Calculated properties

r2SCAN+D3(BJ)-ATM gives a neutral Cu monovacancy in CsCuC2 (P4_2/mmc, tetragonal) (32-atom cell, from the pure elements) an E_form of 3.47 eV.
optPBE-vdW gives RbNiBr3 (10-10) (P6_3/mmc, hexagonal) (6.3 Å film) (remark: not the ground state) an electron affinity χ of 4.32 eV.
r2SCAN predicts that the (001) surface of Cr (Pm-3n) (10.7 Å film) (remark: doubtful) has a shortest nearest-neighbor distance of 2.191 Å.
LDA predicts that TiNiSi-type TiPtGe (010) (3.9 Å film) (remark: doubtful: it includes the strain energy of another functional's geometry) has a surface energy of 1.98 J/m^2.
GAM predicts that the (001) surface of HfTa5W6 (Immm) (13.7 Å film) has a vacuum work function of 4.72 eV.
BLYP gives a neutral Cu monovacancy in NiAgCu2 (P4/mmm, tetragonal) (32-atom cell, from the pure elements) (remark: doubtful: it includes the strain energy of another functional's geometry) an E_form of 0.45 eV.
PBEsol gives K2Pt (110) (Fm-3m, cubic) (10.6 Å film) an electron affinity χ of 1.95 eV.
r2SCAN predicts that a neutral Ti vacancy (site 2 of 2) in Ti4InN2S (P-6m2) (32-atom cell, from the pure elements) has an E_form of 2.81 eV.
r2SCAN gives a neutral Rh monovacancy in Ta3Rh (Pm-3n, cubic) (32-atom cell, Rh-rich) an E_form of 5.40 eV.
HSE06 predicts that Au on the Mg site (site 2 of 2) in Mg4NiZn (Fmmm, orthorhombic) (1 in 16) has a density of electronic states g(E) within roughly 0.4 eV on either side of the Fermi level of 0.330 states/eV per atom.
r2SCAN predicts that Ba3Sc2Bi4 (110) (C2/m, monoclinic) (13.8 Å film) has an electron affinity χ of 2.77 eV.
HSEsol+SOC predicts that SrNiH6 (11-20) (R-3m, rhombohedral) (4.7 Å film) has an electron affinity χ of 2.56 eV.
Measurements on Mg2GeO4 (spinel, Fd-3m) find an optical gap of 5.1 eV (film, spectroscopic ellipsometry). HSE06 predicts that Mg2GeO4 (010) (Pbam, orthorhombic) (18.0 Å film) has a theoretical smallest direct gap of 5.155 eV.
r2SCAN gives Zr on the Hf site in Hf2V3Fe (R-3m, rhombohedral) (1 in 8) a substitution energy of 0.15 eV.
MS-PBEl predicts that CaMgSb (100) (I4/mmm, tetragonal) (8.8 Å film) has a theoretical energy gap of 0.00 eV.
AM05 gives Hg3ZnSe2Te2 (11-20) (R3m, rhombohedral) (11.0 Å film) an electron affinity χ of 4.28 eV.
PBEsol predicts that Mn2Sn3O8 (C2/m, monoclinic) has an incompressibility of 126 GPa.
r2SCAN predicts that K2MnHgCl6 (110) (P-1, triclinic) (3.6 Å film) (remark: not the ground state) has an electron affinity χ of 3.46 eV.
r2SCAN predicts that Mo6BiSe8 (R-3) has a lattice constant a of 9.625 Å and a lattice parameter c of 11.87 Å.
PBEsol gives MnCu4S5 (I-4, tetragonal) an E_f of -0.35 eV/atom.
HSE06 predicts that Mg2Zn3Se2Te3 (R3m, rhombohedral) has a lattice constant a of 4.297 Å, a lattice parameter c of 52.73 Å, a density of 4.641 g/cm3, an avg. NN distance r_NN of 2.611 Å and a shortest nearest-neighbor distance of 2.574 Å.
WC gives a neutral Ni monovacancy (13-fold site) in PtNi3Si2 (P4mm, tetragonal) (24-atom cell) a density of electronic states g(E) within roughly 0.4 eV on either side of the Fermi level of 0.273 states/eV per atom.
vdW-DF-cx predicts that a neutral Ga monovacancy (site 2 of 3) in Ga3Al4As6Sb (Imm2, orthorhombic) (28-atom cell, from the pure elements) (remark: doubtful: it includes the strain energy of another functional's geometry) has an E_form of 3.20 eV.
vdW-DF2 gives NaMg2AlSe2S2 (Fmm2) (remark: doubtful: it relaxed to a cell whose proportions differ from the given one's by over 8%) an atomic volume of 25.7 Å³/atom.
LDA gives Bi substituting for Te (site 1 of 2) in Ge6S3SeTe2 (P1) (1 in 4) a theoretical occupied-unoccupied gap of 0.000 eV.
r2SCAN predicts that RbLiAg2Br4 (I222, orthorhombic) has a lattice constant a of 7.166 Å, a lattice constant b of 7.765 Å and a lattice parameter c of 8.554 Å.
SevenNet-0 (machine-learned potential) predicts that Hf2TiSi2 (101) (P4/mbm, tetragonal) (11.3 Å film) has a surface energy of 2.23 J/m^2.
HSE06 gives Al on the Zn site in Rb2ZnAsH (P2_1/m, monoclinic) (1 in 6) a substitution energy of 0.54 eV.
HSE03 gives Y3Cu2Zn4 (110) (C2/m, monoclinic) (7.9 Å film) a vacuum work function of 3.56 eV.
PBEsol gives TaFePt2 (I4/mmm, tetragonal) an elastic modulus C12 of 231.1 GPa, an elastic modulus C13 of 191.8 GPa, an elastic modulus C33 of 445.2 GPa, an elastic modulus C44 of 156.2 GPa, a maximum atom-resolved spin moment of 2.300 Bohr magnetons and a ν_VRH of 0.287.
PBEsol predicts that the (010) surface of K2Li2HfSe4 (C2/m) (6.0 Å film) has an IP of 3.19 eV.
PBEsol gives Mg on the In site (site 2 of 3) in In3Ga2Al3As8 (P222, orthorhombic) (1 in 6) a substitution energy of 0.08 eV.